First-principles data

[PBE0-D3(BJ)/SMD//B3LYP-D4] the aqueous cleavage of the Ge-N bond of Ge(OH)3-NHGe(OH)3 (a cluster model of the oxidised surface of a nitride of Ge) by F⁻, 3 further explicit waters, etchant at 1 mol/L, associative path (remark: this method missed its lab check; the change with temperature is unreliable): log10 of the Eyring rate constant per bond (s⁻¹) at 80 °C and 1 M etchant = 4.2
[ωB97M-V/C-PCM//B3LYP-D4] wet-etch step in which HF in water breaks the Si-Sn bond of the SiGeSn cluster model SiH₂(OH)-SnH₃, extra explicit waters: 3, etchant: 1 M, mechanism: associative (remark: this method missed its lab check; the change with temperature is unreliable): log10 of the Eyring rate constant per bond (s⁻¹) at 80 °C and 1 M etchant = 1.4
[ωB97M-V/C-PCM//B3LYP-D4] acid hydrolysis of the Si–N bond in the SiCN cluster model Si(CH₃)₃-NHSiH₃ by aqueous H₃O⁺, extra explicit waters: 3, etchant: 1 M, mechanism: associative (remark: this method missed its lab check; the change with temperature is unreliable; ωB97M-V's Si-N barriers are far below those from measured etch rates): log10 of the Eyring rate constant per bond (s⁻¹) at 80 °C and 1 M etchant = 6.8, log10 of the Eyring rate constant per bond (s⁻¹) at 160 °C and 1 M etchant = 6.3
[LC-ωPBE-D3(BJ)/SMD//B3LYP-D4] Ga-As bond oxidation in an aqueous medium with H₂O₂ as the oxidizing agent (GaAs represented by a Ga(OH)₂(H₂O)-AsH₂ cluster), 1 M etchant, +2 explicit H2O, multi-step oxidation (remark: this method missed its lab check; the change with temperature is unreliable; B3LYP-D4 and ωB97M-V disagree, so the saddle may be misplaced; the metal has fewer neighbors than in many solids, so may react far more easily than its film; the metal may hold too few waters; ωB97M-V's barriers on metals are below measured ones): log10 of the Eyring rate constant per bond (s⁻¹) at 80 °C and 1 M etchant = -7.2